Computed values

Compound; Case; Method; Remark; ²⁷Al isotropic hyperfine coupling constant [MHz]; ²⁷Al anisotropic hyperfine constant b (A∥ = a + 2b) [MHz]
aluminium nitride; K_Al defect, charge -1, spin 1/2, about Cs symmetry, nucleus: Al with 4 N at 1.88 to 1.90 Å, 3.2 Å from the atom with the most spin, mean of 2 alike; HSE06; the isotropic part lacks core polarization; 1.22; 0.53